With SevenNet-0 (machine-learned potential), we obtain for rhombohedral Fe$_{4}$Ni intermetallic in No. 166 (external pressure of 4.5 GPa) a volume per atom of 11 Å³/atom.
Calculations on Co3GeSi2 in Cmmm (+2% biaxial strain in the (010) plane) with GGA-PBEsol yield a d$_{max}$ from Si to its first coordination shell of 2.831 Å and a lattice strain Δd/d$_{0}$ of the (010) planes of -2.439 %.
Calculations on FeSi-type manganese monosilicide (under biaxial strain of +2% in the (111) plane) with DFT-LDA yield a density of states N(E) averaged over approximately E$_{F}$ ± 0.2 eV of 0.772 states/eV per atom, a spin polarization P close to the Fermi level of -28.42 % and a largest atomic spin magnetic moment of 1.226 μB. In the lab, unstrained MnSi (B20, P213) shows an ordered moment of 0.4 μB (for Mn, approximate, low-temperature helical phase).
With GGA-PBE, we obtain for orthorhombic CoAuSi$_{2}$ (cobalt gold silicide) in No. 31 a unit-cell parameter a of 3.524 Å, a cell parameter along the b axis of 5.475 Å, a c-axis lattice parameter of 5.930 Å, a crystallographic density D$_{x}$ of 9.058 g/cc and an average nearest-neighbour interatomic distance of 2.355 Å.
Calculations on hexagonal Pd$_{4}$GeSi in No. 174 (under biaxial strain of -1.5% in the (0001) plane, other dimensions fixed) with GGA-PBEsol yield a density of states N(E) averaged over approximately E$_{F}$ ± 0.4 eV of 0.203 states/eV per atom, an E$_{strain}$ of 8.902 meV atom⁻¹ and an average of the two in-plane principal stresses (tension taken as positive) of -6.801 GPa.
Calculations on hexagonal TiWS$_{2}$Te$_{2}$ in No. 187 with PBE+D3(BJ) yield a volume per atom of 21 Å³/atom.
With GGA-PBEsol, we obtain for orthorhombic Pb$_{2}$HfTiO$_{6}$ (lead hafnium titanium oxide) in No. 44 a volume per atom of 13 Å³/atom.
With GGA-PBEsol, we obtain for tetragonal cesium azide (CsN$_{3}$) in No. 123 a conduction-band effective mass of 0.54 m_e.
Calculations on trigonal Li$_{2}$MgSiO$_{4}$ in No. 164 with GGA-PBE yield a density of states N(E) averaged over approximately E$_{F}$ ± 0.2 eV of 0.465 states/eV per atom.
Calculations on GaAlNP in P3m1 with SevenNet-l3i5 (machine-learned potential) yield a softest optical mode frequency at q = 0 (negative if unstable) of 70.91 cm-1.
Calculations on cubic germanium tetraiodide (GeI$_{4}$) in No. 215 with HSE yield a computed electronic band gap of 1.9 eV.
Calculations on trigonal Zr$_{2}$HfCN$_{2}$ in No. 156 with PET-OMat-S (machine-learned potential) yield a ΔH$_{f}$ of -1.6 eV per atom.
With DFT-LDA, we obtain for monoclinic Mg$_{3}$Zn$_{5}$O$_{8}$ (magnesium zinc oxide) in No. 6 (ordered Pm structure with 54% unlike-atom pairs) a volume per atom of 11 Å³/atom.
With vdW-DF-C09, we obtain for HfO2 in P42/nmc an E − E(Pca21) of 27.67 meV atom⁻¹.
Calculations on reidite (ZrSiO4) in I41/a (+1% biaxial strain in the (001) plane, other dimensions held) with WC yield a computed min. direct gap of 4.032 eV.
With PET-OMat-S (machine-learned potential), we obtain for Cu2O in Pn-3m (+4.5% shear strain between [001] and [110]) a softest optical mode frequency at q = 0 (negative if unstable) of 53.29 cm-1.
With GGA-PBE, we obtain for B1 lead sulfide a crystallographic density D$_{x}$ of 7.344 g/cc, an average nearest-neighbour interatomic distance of 3.002 Å, a unit-cell parameter a of 6.004 Å and a mean bond length between the S site and its 6 nearest neighbours of 3.002 Å. Experiment gives it a density of 7.597 g/cm³ (galena, 298 K) and a = 5.936 Å (galena).
With PBE0, we obtain for trigonal InAlN$_{2}$ (indium aluminum nitride) in No. 156 (under biaxial strain of +1.5% in the (0001) plane, other dimensions fixed) a computed min. direct gap of 2.557 eV. Experimentally, Al0.5In0.5N (alloy, wurtzite, P63mc) has an optical gap of 2.56 eV (film, sputtered on sapphire, degenerate n-type 10^20-10^21 cm-3, Burstein-Moss shifted).
Calculations on tetragonal scandium tantalate (ScTaO$_{4}$) in No. 119 with MACE-MPA-0+D3(BJ) (machine-learned potential) yield an elastic constant C$_{44}$ of 38.43 GPa, a VRH Poisson's ratio of 0.354, an aggregate compressional wave velocity V$_{P}$ of 6.384 km s⁻¹, an aggregate shear-wave velocity V$_{S}$ of 3.038 km s⁻¹ and a Θ$_{D}$ (elastic) of 429.4 K.
Calculations on trigonal Lu$_{2}$Ge$_{2}$O$_{5}$ in No. 164 with rVV10 yield a unit-cell parameter a of 3.433 Å, a c-axis lattice parameter of 12.82 Å, a crystallographic density D$_{x}$ of 7.302 g/cc and an average nearest-neighbour interatomic distance of 2.292 Å.
Calculations on rhombohedral zinc silicon nitride (ZnSiN$_{2}$) in No. 160 with PBE+D3 yield a computed min. direct gap of 0.662 eV.
Calculations on rock-salt hafnium nitride with WC (remark: without LO-TO splitting) yield a top zone-centre optical mode of 505 cm-1.
With DFT-LDA, we obtain for tetragonal TiSnS$_{4}$ (titanium tin sulfide) in No. 82 (-3% [001] uniaxial strain) a softest optical mode frequency at q = 0 (negative if unstable) of 77.58 cm-1.
With GGA-PBE, we obtain for rhombohedral GaInAsSb in No. 160 (under biaxial strain of +2% in the (0001) plane, other dimensions fixed) a density of states N(E) averaged over approximately E$_{F}$ ± 0.2 eV of 0.117 states/eV per atom, an E$_{strain}$ of 7.299 meV atom⁻¹ and an average of the two in-plane principal stresses (tension taken as positive) of 1.835 GPa.